Relaxed structures from a DFT study of an O vacancy near the interface of amorphous HfO2 on monolayer MoS2

They can include metastable forms and reference structures, such as a clean host or a free molecule. Learned potentials proposed many of the starting structures, and made any amorphous part.

A reaction's end (H10Hf46Mo16O95S32), relaxed in r2SCAN+rVV10:
199
Lattice="12.6898 0 0 0 10.9897 0 0 0 19.6023" pbc="T T T"
S 1.465 1.439 1.536
S 7.772 1.439 1.5
S 10.986 1.445 1.519
S 6.189 4.183 1.53
S 9.394 4.165 1.51
S 12.578 4.171 1.523
S 1.472 6.925 1.528
S 7.776 6.929 1.5
S 10.983 6.911 1.478
S 3.057 9.692 1.536
S 9.391 9.699 1.498
S 12.59 9.683 1.485
S 4.611 1.447 1.55
S 3.04 4.185 1.575
S 4.6 6.953 1.572
S 6.196 9.696 1.551
Mo 9.376 0.531 3.048
Mo 9.38 6.015 3.039
Mo 10.992 8.754 3.022
Mo 3.034 0.524 3.108
Mo 6.209 0.532 3.101
Mo 12.559 0.507 3.072
Mo 1.451 3.262 3.113
Mo 4.627 3.269 3.117
Mo 7.796 3.27 3.06
Mo 10.978 3.272 3.083
Mo 3.038 6.018 3.121
Mo 6.211 6.02 3.084
Mo 12.563 6.011 3.067
Mo 1.463 8.759 3.072
Mo 4.627 8.775 3.115
Mo 7.797 8.762 3.058
S 1.421 1.416 4.645
S 7.81 1.449 4.625
S 10.943 1.421 4.628
S 6.234 4.192 4.643
S 9.38 4.198 4.619
S 12.547 4.198 4.647
S 7.814 6.938 4.614
S 10.954 6.933 4.583
S 9.406 9.66 4.566
S 12.559 9.651 4.599
S 4.623 1.435 4.673
S 3.044 4.183 4.686
S 1.441 6.936 4.651
S 4.643 6.935 4.664
S 3.027 9.676 4.661
S 6.236 9.684 4.661
H 8.975 10.117 6.709
H 11.212 7.362 7.044
H 6.408 1.03 7.177
H 9.105 3.423 7.152
O 2.427 1.943 7.256
H 6.293 5.515 7.335
O 11.846 10.602 7.304
O 12.037 2.535 7.353
O 12.098 7.458 7.413
O 9.077 10.788 7.394
O 6.775 6.337 7.51
Hf 10.698 1.16 7.572
O 1.549 4.691 7.605
O 3.599 6.559 7.552
O 5.283 3.809 7.739
O 8.98 2.829 7.914
O 1.85 9.647 7.94
O 4.292 9.835 7.91
Hf 3.555 4.675 8.228
O 11.02 4.944 8.349
Hf 2.883 0.381 8.356
Hf 1.004 2.804 8.375
Hf 12.599 9.226 8.447
O 7.469 9.03 8.497
Hf 6.069 10.507 8.501
H 4.828 1.157 8.598
Hf 6.673 2.685 8.606
Hf 0.099 5.776 8.579
Hf 3.285 8.113 8.659
O 1.315 7.422 9.081
O 7.471 0.824 9.308
O 0.942 1.029 9.305
Hf 7.153 7.086 9.259
O 9.089 6.414 9.426
O 10.651 8.842 9.426
Hf 9.055 10.048 9.447
O 10.417 0.698 9.467
O 7.471 4.389 9.505
O 2.934 3.147 9.551
Hf 9.596 4.404 9.611
O 5.191 7.756 9.554
O 0.618 4.219 9.969
O 3.576 5.533 10.094
O 3.052 0.146 10.323
O 12.134 6.513 10.424
O 0.436 9.621 10.386
O 5.89 2.585 10.461
O 5.717 10.53 10.512
O 11.088 3.173 10.591
O 3.053 8.231 10.801
O 8.398 8.52 10.838
Hf 10.169 7.329 10.955
O 8.495 2.677 11.053
O 6.553 6.192 11.107
Hf 1.105 0.461 11.237
Hf 0.88 7.833 11.189
Hf 10.209 1.572 11.339
Hf 4.62 6.792 11.335
O 8.768 10.938 11.312
Hf 6.905 1.034 11.397
Hf 2.799 3.997 11.375
O 10.214 5.319 11.405
Hf 6.821 4.146 11.538
Hf 12.145 4.661 11.659
Hf 4.051 10.107 11.724
O 1.454 5.512 11.955
O 1.707 2.285 12.076
O 11.614 8.222 12.127
O 11.975 0.727 12.201
O 4.804 4.429 12.183
O 5.274 8.549 12.41
O 2.126 10.257 12.513
O 4.71 0.624 12.795
Hf 8.224 9.304 12.754
O 6.773 2.474 13.025
O 8.158 4.688 13.037
O 9.247 7.391 12.986
O 1.456 7.903 13.059
O 3.712 6.594 13.238
O 7.13 10.89 13.188
O 9.769 1.692 13.322
O 12.26 3.571 13.373
O 9.932 9.825 13.504
O 2.734 4.028 13.62
O 12.159 6.141 13.658
Hf 1.747 6.083 14.011
Hf 11.147 0.349 14.146
Hf 1.286 2.601 14.138
Hf 11.035 7.942 14.056
O 5.982 5.99 14.201
Hf 8.49 3.023 14.261
Hf 5.038 7.827 14.309
Hf 5.852 0.902 14.415
Hf 4.584 4.509 14.416
Hf 8.027 6.29 14.388
O 7.185 8.338 14.4
Hf 1.588 9.465 14.383
O 12.232 9.588 14.554
O 1.686 0.554 14.662
O 3.539 9.125 14.834
O 4.71 2.504 15.068
O 9.966 6.179 15.137
Hf 11.523 4.778 15.18
O 12.412 1.757 15.348
O 0.893 4.551 15.315
O 1.359 7.538 15.398
O 7.468 1.784 15.501
O 10.139 3.273 15.467
O 7.78 4.532 15.502
O 3.338 5.722 15.521
O 5.679 10.297 15.622
O 10.143 0.539 15.819
O 9.894 8.724 15.881
O 2.23 2.602 16.102
O 5.215 7.806 16.35
O 11.962 6.561 16.407
O 7.82 6.935 16.474
O 5.262 4.484 16.58
Hf 7.06 8.899 16.584
O 1.616 9.682 16.65
Hf 1.251 0.726 16.716
Hf 3.867 9.512 16.848
Hf 11.189 2.091 17.037
Hf 4.204 2.477 17.061
Hf 10.141 7.122 17.105
O 11.798 4.092 17.162
O 8.044 10.536 17.163
O 3.318 0.537 17.279
Hf 1.193 3.99 17.29
Hf 7.173 5.069 17.318
Hf 0.794 7.734 17.256
O 12.043 0.126 17.41
Hf 10.228 10.191 17.366
Hf 7.719 1.561 17.473
Hf 3.764 5.975 17.454
O 3.039 7.909 17.803
O 5.774 1.576 17.876
O 1.585 5.925 17.869
O 11.573 8.471 17.94
O 0.516 2.218 18.01
O 7.805 3.437 18.132
O 3.219 3.99 18.057
O 5.623 9.458 18.129
O 9.714 1.278 18.196
O 9.143 5.662 18.217
O 8.91 8.513 18.25
O 5.642 6.081 18.503
H 5.816 10.33 18.507
H 9.524 4.874 18.623
H 5.801 6.882 19.017
H 8.774 8.321 19.184
